At the MACE-MPA-0 (machine-learned potential) level, TiSn3S8 (No. 166) ((11-20) in-plane biaxial strain of +1%) shows an energy relative to the unstrained structure of 1.353 meV/atom and a direction-averaged in-plane stress σ_ip (positive for tension) of 0.924 GPa.
According to rev-vdW-DF2, Pt3SSe5 (No. 157) (+1.5% [11-20] uniaxial strain, lateral dimensions fixed) has an energy relative to the unstrained structure of 2.400 meV/atom and a uniaxial normal stress (compression negative) of 2.515 GPa.
At the PET-OMat-S+D3(BJ) (machine-learned potential) level, chalcopyrite silver gallium selenide (+2.25% [001]/[110] shear strain) shows an energy relative to the unstrained structure of 0.763 meV/atom and a shear stress component of 0.446 GPa.
At the r²SCAN level, NbTe4 (niobium tetratelluride) (No. 124) ((100) in-plane biaxial strain of +1.5%) shows an energy relative to the unstrained structure of 3.352 meV/atom and a direction-averaged in-plane stress σ_ip (positive for tension) of 1.291 GPa.
At the r²SCAN level, KSbF6 (Fm-3m) (+1.5% uniaxial strain along [001]) shows an energy relative to the unstrained structure of 0.252 meV/atom and a uniaxial normal stress (compression negative) of 0.620 GPa.
According to r²SCAN, Bi2O2Te (I4/mmm) (+1% uniaxial strain along [110]) has an energy relative to the unstrained structure of 0.790 meV/atom and a uniaxial normal stress (compression negative) of 1.353 GPa.
According to PET-MAD-S 1.6 (machine-learned potential), andalusite (Al2SiO5) (+5.4% [100]/[001] shear strain) has an energy relative to the unstrained structure of 7.764 meV/atom and a shear stress component of 4.296 GPa.
At the EAM (force field) level, L1₁-ordered PtCu ((10-10) in-plane biaxial strain of -1.6%) shows an energy relative to the unstrained structure of 4.665 meV/atom and a direction-averaged in-plane stress σ_ip (positive for tension) of -3.709 GPa.
According to PET-OMat-S (machine-learned potential), scheelite-type LuVO4 (I41/a) (+2.4% uniaxial strain along [100]) has an energy relative to the unstrained structure of 3.353 meV/atom and a uniaxial normal stress (compression negative) of 3.888 GPa.
At the MACE-MPA-0 (machine-learned potential) level, BaPtCdGa2 (I-4m2) (-1.5% uniaxial strain along [110]) shows an energy relative to the unstrained structure of 0.765 meV/atom and a uniaxial normal stress (compression negative) of -0.707 GPa.
According to MACE-MPA-0 (machine-learned potential), Mn2CrGeS6 (No. 146) (uniaxially strained by +4.5% along [0001]) has an energy relative to the unstrained structure of 7.678 meV/atom and a uniaxial normal stress (compression negative) of 3.081 GPa.
At the PET-OMat-S (machine-learned potential) level, Ti2CrCoPt2Al2 (Pmmm) (+1.5% uniaxial strain along [100], other dimensions held) shows an energy relative to the unstrained structure of 2.775 meV/atom and a uniaxial normal stress (compression negative) of 4.154 GPa.
At the PBEsol level, ZrTa2Fe3 (P4/mmm) (+1.2% biaxial strain in the (001) plane) shows an energy relative to the unstrained structure of 3.939 meV/atom and a direction-averaged in-plane stress σ_ip (positive for tension) of 3.676 GPa.
According to PET-OMAD-S (machine-learned potential), V3WCN2 (Imm2) (+2.4% biaxial strain in the (010) plane) has an energy relative to the unstrained structure of 21.56 meV/atom and a direction-averaged in-plane stress σ_ip (positive for tension) of 13.50 GPa.
According to r2SCAN+D3(BJ), Ga3AlTeSe3 (P3m1) (+0.5% biaxial strain in the (0001) plane) has an energy relative to the unstrained structure of 0.421 meV/atom and a direction-averaged in-plane stress σ_ip (positive for tension) of 0.575 GPa.
According to MACE-MPA-0 (machine-learned potential), Pt3Ni4Ge4 (P3m1) (+0.8% uniaxial strain along [0001]) has an energy relative to the unstrained structure of 0.213 meV/atom and a uniaxial normal stress (compression negative) of 0.575 GPa.